Simulation summary

With HSE06, we obtain for a substitutional vanadium impurity at the Si site in 4H-SiC (4H polytype, charge 0, spin 1/2, on the quasi-cubic site of Si, about Cs symmetry, nucleus: Si with 4 C at 1.87 to 1.89 Å, 3.09 Å from the atom with the most spin, mean of 2 alike, the lower in isotropic coupling's size of 2 such) (remark: the isotropic part lacks core polarization) a smallest-magnitude principal value of the ²⁹Si hyperfine tensor of -1.14 MHz, a ²⁹Si principal hyperfine coupling constant (intermediate in magnitude) of -1.73 MHz and a largest-magnitude principal component of A(²⁹Si) of -2.69 MHz.

With HSE06, we obtain for S on Si's site next to Zn on Si's site in diamond cubic Si (Fd-3m) (charge +1, spin 1/2, about Cs symmetry, nucleus: Si with 4 Si at 2.35 to 2.37 Å, 2.36 Å from the atom with the most spin, mean of 2 alike) (remark: probably depends on the cell's size; the isotropic part lacks core polarization) a smallest-magnitude principal value of the ²⁹Si hyperfine tensor of -0.72 MHz, a ²⁹Si principal hyperfine coupling constant (intermediate in magnitude) of -1.68 MHz and a largest-magnitude principal component of A(²⁹Si) of -17.6 MHz.

With HSE06, we obtain for the Hf–Sn complex (HfSi–SnSi) in alpha-quartz SiO2 (P3_221) (charge +1, spin 1/2, about C1 symmetry, nucleus: Si with 4 O at 1.61 to 1.62 Å, 4.74 Å from the atom with the most spin) (remark: the isotropic part lacks core polarization) a smallest-magnitude principal value of the ²⁹Si hyperfine tensor of 0.45 MHz, a ²⁹Si principal hyperfine coupling constant (intermediate in magnitude) of 0.73 MHz and a largest-magnitude principal component of A(²⁹Si) of 0.75 MHz.

Calculations on a substitutional Pd impurity at the Si site (PdSi) in zinc-blende SiGe (an ordered alloy, charge -1, spin 1/2, about C1 symmetry, nucleus: Si with 4 Ge at 2.40 to 2.41 Å, 3.79 Å from the atom with the most spin) with HSE06 (remark: not the lowest state that a search found; the ground state is unsure; sensitive to the k-mesh; rough, as it's sensitive to the k-mesh; the isotropic part lacks core polarization) yield a smallest-magnitude principal value of the ²⁹Si hyperfine tensor of -31.8 MHz, a ²⁹Si principal hyperfine coupling constant (intermediate in magnitude) of -33.9 MHz and a largest-magnitude principal component of A(²⁹Si) of -45.9 MHz.

Calculations on the Al–Si complex (AlHf–SiHf) in monoclinic HfO2 (charge 0, spin 1/2, about C1 symmetry, nucleus: Si with 4 O at 1.64 to 1.66 Å, part of the defect, 2.87 Å from the atom with the most spin) with HSE06 (remark: a lower, rearranged state exists; the isotropic part lacks core polarization) yield a smallest-magnitude principal value of the ²⁹Si hyperfine tensor of 16.5 MHz, a ²⁹Si principal hyperfine coupling constant (intermediate in magnitude) of 18.0 MHz and a largest-magnitude principal component of A(²⁹Si) of 18.8 MHz.

Calculations on a substitutional Ni impurity at the Si site (NiSi) in sinoite (Si2N2O) (charge -2, spin 1, about C1 symmetry, nucleus: Si with 1 O at 1.65 Å and 3 N at 1.65 to 1.76 Å, 2.99 Å from the atom with the most spin) with HSE06 (remark: the isotropic part lacks core polarization) yield a smallest-magnitude principal value of the ²⁹Si hyperfine tensor of 1.84 MHz, a ²⁹Si principal hyperfine coupling constant (intermediate in magnitude) of 2.81 MHz and a largest-magnitude principal component of A(²⁹Si) of 3.44 MHz.

With HSE06, we obtain for a substitutional Sc impurity at the Si site (ScSi) in beta-Si3N4 (charge 0, spin 1/2, about Cs symmetry, nucleus: Si with 4 N at 1.73 to 1.75 Å, 3.33 Å from the atom with the most spin, mean of 4 alike) (remark: the isotropic part lacks core polarization) a smallest-magnitude principal value of the ²⁹Si hyperfine tensor of 3.74 MHz, a ²⁹Si principal hyperfine coupling constant (intermediate in magnitude) of 5.15 MHz and a largest-magnitude principal component of A(²⁹Si) of 5.34 MHz.

With HSE06, we obtain for the Si–O complex (Si_Zr–O_i) in monoclinic ZrO2 (charge +1, spin 1/2, about C1 symmetry, nucleus: Si with 6 O at 1.73 to 1.87 Å, part of the defect, 1.85 Å from the atom with the most spin) (remark: the isotropic part lacks core polarization) a smallest-magnitude principal value of the ²⁹Si hyperfine tensor of 15.1 MHz, a ²⁹Si principal hyperfine coupling constant (intermediate in magnitude) of 16.2 MHz and a largest-magnitude principal component of A(²⁹Si) of 16.5 MHz.